Compound & Space group & Case & Functional & Remark & Result \\
\hline
(0001) PbSb2O6-type SrSb$_2$O$_6$ surface & - & - & r2SCAN meta-GGA & - & surface formation energy 0.92 J/m2 \\
Sb8Te9 & R-3m & (0001) surface & r2SCAN meta-GGA & - & surface formation energy 0.05 J/m2 \\
Zr$_2$Se$_3$S$_3$ & Pm, No. 6 & - & r²SCAN+rVV10 & - & wavenumber of the lowest optical phonon at the Γ point 37 cm^-1; highest phonon frequency at Γ with the non-analytical term correction 423 cm^-1; mean wavenumber of the polar vibrational modes 117 cm^-1 \\
(XeF$_2$)(N$_2$O$_4$) & P$\bar{1}$, No. 2 & (01$\bar{1}$) slab & r²SCAN+rVV10 & - & surface formation energy 0.16 J/m2 \\
2H-YCuO2 & P63/mmc & - & r²SCAN's bands and phonons, by Fröhlich's formula & - & Fröhlich coupling constant α of the more strongly coupled carrier (r2SCAN phonons) 3.9 \\
AlSb & F-43m & - & r2SCAN meta-GGA & - & largest eigenvalue of κ$_{lat}$ (r2SCAN, phonon BTE, T = 300 K) 61.35 W/(m·K) \\
HfGeTe3 & Pnma & (001) surface & r²SCAN+D4 & - & surface formation energy 0.12 J/m2 \\
(010) CaAu surface & Cmcm, No. 63 & - & r²SCAN+rVV10 & - & surface formation energy 0.75 J/m2 \\
ScZrN$_2$ & R$\bar{3}$m, No. 166 & spin-orbit: if heavy & phonons alone in r²SCAN, at 300 K & - & r2SCAN electron-phonon resistivity at 300 K, SOC-corrected where applicable 13.47 μΩ cm; electron mean free path λ at 300 K (r2SCAN, with any SOC correction) 8.0 nm \\
pyrochlore Lu$_2$Ge$_2$O$_7$ & - & - & r2SCAN meta-GGA & - & largest eigenvalue of κ$_{lat}$ (r2SCAN, phonon BTE, T = 300 K) 4.42 W/(m·K) \\
Ca2AlTaO6 & P21/c & - & r²SCANh & - & calculated lowest direct bandgap 5.76 eV; bandgap calculated with spin–orbit coupling (SOC) 5.59 eV; mass density 5.80 g/cm³; energy relative to competing phases -30 meV per atom \\
(10$\bar{1}$4) NaSbTe$_2$ surface & R$\bar{3}$m, No. 166 & - & r²SCAN+rVV10 & - & VBM depth below vacuum 4.70 eV \\
Hf9Cr4Fe & P63/mmc & - & r2SCAN meta-GGA & - & calculated energy gap 0.00 eV \\
Ba$_2$Mo$_3$O$_{10}$ & C2/m, No. 12 & - & r²SCAN+U & - & modulus of rigidity 55 GPa; Young's modulus 141 GPa \\
Rb$_3$TbI$_6$ & C2, No. 5 & - & r²SCAN+rVV10 & - & atomic volume 51.0 A^3/atom \\
TaSe & R-3m & - & Ziman's formula (on r²SCAN's electron-phonon coupling, with PBEsol's spin-orbit correction) & - & r2SCAN phonon-limited temperature coefficient of resistivity α at 300 K with any correction for spin-orbit coupling 0.350 % per K \\
Th$_2$AsN$_2$ & P$\bar{3}$m1, No. 164 & - & r2SCAN meta-GGA & - & intrinsic resistivity at 300 K 227.5 μΩ cm \\
Mg$_2$Cd$_5$In$_5$ & C2/m, No. 12 & - & r2SCAN meta-GGA & - & calculated energy gap 0.00 eV \\
ZnIn$_2$GeN$_4$ & Pc, No. 7 & temperature: 600, bands: hse06, carriers: holes, doping: 19 & AMSET without the carriers' screening of phonons (r²SCAN's bands fitted to HSE06's, with spin-orbit coupling) & - & hole mobility at 600 K (AMSET) 11 cm2/V·s; μ$_h$ (AMSET, 600 K, second-best axis) 8 cm2/V·s; Fröhlich scattering fraction for holes in the impurity-free crystal at 600 K 91 %; polar optical phonon scattering rate of holes in the pure crystal at 600 K 112.2 per ps; AMSET-calculated mobility at 600 K for a hole concentration of 10¹⁹ cm⁻³ 8 cm2/V·s; hole conductivity σ$_p$ from AMSET (10¹⁹ holes/cm³, 600 K) 13 S/cm \\
monoclinic SrBiO$_3$ & - & - & r²SCAN+rVV10 & - & E$_{form}$ -2.06 eV per atom \\
AgReF$_6$ & P4$_2$/mcm, No. 132 & - & r2SCAN meta-GGA & the magnetic order is undecided & highest magnetic moment on any atom 0.91 Bohr magnetons; μ$_{0M}$ 0.00 T; E(lowest non-FM order) − E(FM) 0.0 meV per magnetic atom \\
La$_2$In$_3$Sn$_3$ & P4mm, No. 99 & - & r2SCAN meta-GGA & - & width of the spectral range with hyperbolic behavior 0.00 eV; chroma in the L*a*b* color space 4; CIELAB lightness 87; colour coordinate a* 0.00; b* component in CIE L*a*b* color space 4; smallest principal plasma frequency ħω_p 3.56 eV \\
G-phase Mn$_6$Ni$_{16}$Si$_7$ & - & - & r²SCAN+DMFT at 600 K with a fixed double counting & - & resistivity change with the assumed scattering rate scaled by 0.1 5 %; thermoelectric power factor S²σ of the paramagnetic phase at 600 K from DMFT 0.1 μW/(cm K²); paramagnetic DMFT electronic thermal conductivity at 600 K 10.6 W/(m·K) \\
V$_3$Rh$_5$ & Amm2, No. 38 & - & r²SCAN, from the optical spectrum & - & ħω_p (Drude) 3.51 eV \\
Sc3In2Te6 & C2/m & - & r²SCAN+rVV10 & - & atomic volume 30.9 A^3/atom \\
Lu2Mo3O12 & Pbcn & - & HSE06 hybrid DFT & - & electronic dielectric constant 2.71; wavenumber of the lowest optical phonon at the Γ point 39 cm^-1; highest phonon frequency at Γ with the non-analytical term correction 1021 cm^-1 \\
Sc2Pt & Pnma & (112) surface & r2SCAN meta-GGA & - & surface formation energy 1.44 J/m2 \\
pyrochlore Lu$_2$Sn$_2$O$_7$ & - & - & r2SCAN meta-GGA & - & calculated lowest direct bandgap 3.45 eV \\
LaZnGa$_3$ & I4mm, No. 107 & spin-orbit: if heavy & anisotropic Eliashberg theory in r²SCAN & - & T$_c$ (anisotropic Eliashberg, r2SCAN, any SOC correction included) 0.0 K \\
HfWSi & Pnma, No. 62 & - & r2SCAN meta-GGA & - & bulk modulus B 210 GPa \\
Nd2Ti2O5S2 & I4/mmm & - & r²SCAN+rVV10 & 4f levels left out & calculated energy gap 1.20 eV \\
CsMgVF$_6$ & Imma, No. 74 & temperature: 300 & HSE06 hybrid DFT & - & four-phonon scattering rate normalized to the total rate for heat-carrying phonons at 300 K (BTE at the HSE06 level) 19.9 %; phonon mean free path at 50% cumulative lattice thermal conductivity at 300 K (BTE, HSE06) 1.9 nm \\